First-principles data

- VAu (space group P4/nmm, No. 129), at 4 GPa: PBEsol+DMFT calculated energy band gap 0.00 eV
- CsAuCdTe2 (space group Cmme, No. 67): r2SCAN+rVV10 mh* (harmonic average over directions) 0.561 m₀
- Sc2AgIn (space group Fm-3m, No. 225): BEEF-vdW density of states N(E) averaged over approximately EF ± 0.2 eV 1.025 states/eV per atom, average Fermi velocity 2.021 10⁵ m/s
- Ba2YAuO6 (space group Fm-3m, No. 225): rSCAN calculated energy band gap 2.06 eV
- Ga2LuAlS6 (space group R3, No. 146): DD-RSH-CAM calculated energy band gap 2.30 eV
- BaHgO2 (space group P63/mmc): DD-RSH-CAM+SOC calculated energy band gap 5.54 eV
- ZrGeS3Se (space group Cmc2_1, No. 36): DFT (LDA) volume 20.7 A^3/atom
- Zr2S3Te (space group P3m1), -1% biaxial strain in the (0001) plane: r2SCAN+rVV10 volume 24.4 A^3/atom
- ScIn2AlN4 (space group R-3m, No. 166), +1.2% biaxial strain in the (0001) plane: DFT-PBEsol perpendicular strain ε⊥ along the (0001) normal -0.576 %
- NaCaAt3 (space group P63/mmc), at 1 GPa: DFT-PBEsol volume 42.5 A^3/atom
- In4AlN5 (space group R3m, No. 160): DFT-HSE06 volume 14.4 A^3/atom
- LiCdInSe3 (space group Cm, No. 8): r2SCAN+D4 calculated Eg^dir 1.546 eV
- Be4SiGe (space group R-3m, No. 166): DFT-PBEsol incompressibility 100 GPa
- Ti4AlSn (space group C2/m): PET-OMAD-S (machine-learned potential) ΔEf -0.32 eV atom⁻¹
- BaSrRhNiO6 (space group F-43m): DFT-r2SCAN (remark: without LO-TO splitting) maximum zone-center phonon frequency (no LO-TO splitting) 666 cm-1
- MgSeF (space group C2/m, No. 12): SevenNet-0 (machine-learned potential) (remark: without LO-TO splitting) maximum zone-center phonon frequency (no LO-TO splitting) 353 cm-1
- MoW3 (space group Immm, No. 71): PBEsol+DMFT largest persistent d-electron local moment in the paramagnet 0.056 Bohr magnetons, largest instantaneous d-shell magnetic moment 1.714 Bohr magnetons, mass enhancement m*/m 1.027
- B2 LiPd, +3% biaxial strain in the (111) plane, other dimensions held: DFT-HSE06 calculated energy band gap 0.00 eV
- ZnCd4Se5 (space group I-4, No. 82): DFT-PBEsol elastic stiffness constant C13 47.56 GPa, elastic stiffness constant C33 68.34 GPa, elastic stiffness constant C44 25.13 GPa, polycrystalline Poisson's ratio ν (Hill average) 0.354, vL (polycrystal) 3.716 km s⁻¹, S-wave velocity of the polycrystalline material 1.765 km s⁻¹
- LaLuS2 (space group R-3m, No. 166): DFT-HSE06 (remark: without LO-TO splitting) maximum zone-center phonon frequency (no LO-TO splitting) 293 cm-1
- In3AlP2As2 (space group C2, No. 5): DFT-HSE06 volume 25.5 A^3/atom
- Ti10CdIn (space group C2/m), -3% uniaxial strain along [100]: r2SCAN+rVV10 volume 17.5 A^3/atom
- Ir3Se8 (space group R-3, No. 148): DFT-r2SCAN crystal density 9.195 g/cm³, mean nearest-neighbour (NN) spacing 2.473 Å, a-axis lattice constant 8.529 Å, c lattice constant 10.39 Å, avg. 1NN shell distance (Se site) 2.501 Å
- pyrochlore Lu2V2O7, +2.4% uniaxial strain along [110]: r2SCAN+D3(BJ) calculated energy band gap 0.00 eV
- RbNaBr2 (space group R-3m, No. 166): BEEF-vdW ΔEf -1.84 eV atom⁻¹
- PbGe3Si (space group Imm2, No. 44), -1.5% uniaxial strain along [010]: DFT-PBEsol density of states N(E) averaged over approximately EF ± 0.2 eV 0.117 states/eV per atom, ΔE vs. the undeformed cell 1.328 meV atom⁻¹, uniaxial stress σ (positive in tension) -1.017 GPa
- Ni3Sn (space group I4/mmm, No. 139): DFT-PBEsol density of states N(E) averaged over approximately EF ± 0.4 eV 0.933 states/eV per atom
- TiRhNiCu (space group Pmmm): MACE-MPA-0 (machine-learned potential) incompressibility 191 GPa
- In2Al2AsSb3 (space group R3m): DFT-PBEsol incompressibility 50 GPa
- Zr3Cd3Cu2 (space group P-62m, No. 189): DFT-HSE06 volume 19.3 A^3/atom
- InGa2B2As5 (space group R3m, No. 160): SCAN+rVV10 ΔEf 0.03 eV atom⁻¹
- Ga3NP2 (space group Imm2, No. 44), -0.8% biaxial strain in the (001) plane: B1WC calculated energy band gap 1.16 eV